## titanium diboride (TiB2) in P6/mmm, no. 191, Li(Ti) defect
RPBE on r2SCAN geometries results
remark: not checked against measurements; may not be converged with the cell's size
dissolution energy of Li with elemental bulk Li and Ti as reference states: 2.98 eV

## Ta2AlC in P63/mmc, no. 194, bound Cl–vacancy pair, with the vacancy on the Ta site,, Cl next to 3 Al and 1 Ta, including the vacancy's formation, Cl taken from HCl with release of H2, removed Ta referred to the pure element
PBEsol on rescaled r2SCAN geometries results
remark: not checked against measurements
E_sol (no ZPE): 4.92 eV
impurity solution energy after r2SCAN zero-point correction: 4.92 eV

## zirconium carbide (ZrC) in Fm-3m, no. 225, Zn(Zr) defect, rich limits set by the pure elements or spontaneous vacancies, ignoring other compounds
PBEsol on r2SCAN geometries results
remark: not checked against measurements
heat of solution of bulk zinc at the Zr-rich limit: 5.69 eV
heat of solution of bulk zinc at the C-rich limit: 4.73 eV

## vanadium nitride (VN) in P-6m2, no. 187, Os(N) defect, rich limits set by the pure elements or spontaneous vacancies, ignoring other compounds
r2SCAN results
remark: not checked against measurements
heat of solution of bulk osmium at the V-rich limit: 8.44 eV
heat of solution of bulk osmium at the N-rich limit: 11.15 eV

## Mo3Al in Pm-3n, no. 223, Ta(Al) defect, rich limits set by the pure elements or spontaneous vacancies, ignoring other compounds
r2SCAN results
remark: not checked against measurements
heat of solution of bulk tantalum at the Mo-rich limit: 0.42 eV
heat of solution of bulk tantalum at the Al-rich limit: 1.45 eV

## zirconium nitride (ZrN) in Fm-3m, no. 225, S(i) defect, most stable site, S takes a site of N and pushes that atom out, S next to 6 Zr, host N displaced off the lattice sites, S taken from H2S with release of H2
r2SCAN results
remark: not checked against measurements; the lowest interstitial has a host atom off its site, which may take a high barrier to reach; in the undisturbed crystal it would dissolve less, bind to vacancies much more strongly and perhaps move faster; the small cell strains the interstitial, raising its energy
E_sol (no ZPE): 5.24 eV
E_sol (with ZPE): 5.18 eV

## niobium disilicide (NbSi2) in P6222, no. 180, Cr(Si) defect
optB86b-vdW on r2SCAN geometries results
remark: not checked against measurements
dissolution energy of Cr with elemental bulk Cr and Si as reference states: 2.04 eV

## palladium silicide (Pd2Si) in P-62m, no. 189, In(Pd) defect, the lowest of the inequivalent sites
RPBE on r2SCAN geometries results
remark: not checked against measurements
dissolution energy of In with elemental bulk In and Pd as reference states: 1.24 eV

## MoSi2 in I4/mmm, interstitial Cl, most stable site, Cl taken from Cl2 gas
PBEsol on rescaled r2SCAN geometries results
remark: not checked against measurements
E_sol (no ZPE): 7.55 eV
impurity solution energy after r2SCAN zero-point correction: 7.60 eV

## non-crystalline TiSi2O6, one Xe atom, at one cell's lowest site, centred 3.06 Å from the nearest atom of the undisturbed glass, closest contact Xe to O 3.22 Å
PBE0-D3(BJ) on r2SCAN+rVV10 geometries results
remark: not checked against measurements; a learned potential made the glass
incorporation energy E_inc (free-gas reference, negative means bound): -0.29 eV

## an extra Mo atom in amorphous GeS2, charge +2, Fermi level at mid-gap, mean over cells' lowest sites
DD-PBE0 on r2SCAN geometries results
remark: not checked against measurements; a learned potential made the glass; the guest binds to a flaw of the glass in some cells; an electronic state is unsure
solution energy with a gas-phase Mo atom as reference: -4.06 eV

## interstitial Ir atom in a-SiC:H with 42% H, charge 0, mean over cells' lowest sites
DD-PBE0 on r2SCAN geometries results
remark: not checked against measurements; the glass is a bond-switching model; charge or spin leaves the guest in some cells
solution energy with a gas-phase Ir atom as reference: -5.69 eV

## an extra Co atom in amorphous silicon oxycarbide with 9% C and no H, charge +2, Fermi level at mid-gap, mean over cells' lowest sites
HSE06 on r2SCAN geometries results
remark: not checked against measurements; the glass is a bond-switching model
solution energy with a gas-phase Co atom as reference: -0.74 eV

## strontium interstitial in amorphous La2O3, charge +2, Fermi level at mid-gap, mean over cells' lowest sites
r2SCAN results
remark: not checked against measurements; a learned potential made the glass; the glass settled further in some cells
solution energy with bulk strontium as the reference state: -4.72 eV
solution energy with a gas-phase Sr atom as reference: -6.55 eV

## an extra Ge atom in amorphous Ni55W45, relaxed from the largest voids, mean over sites
RPBE on r2SCAN geometries results
remark: not checked against measurements; a learned potential made the glass
solution energy with bulk germanium as the reference state: -0.07 eV

## RhAl in Pm-3m, Sc on Al's site, rich limits set by the pure elements or spontaneous vacancies, ignoring other compounds
RPBE on r2SCAN geometries results
remark: not checked against measurements
heat of solution of bulk scandium at the Rh-rich limit: -1.77 eV
heat of solution of bulk scandium at the Al-rich limit: -0.18 eV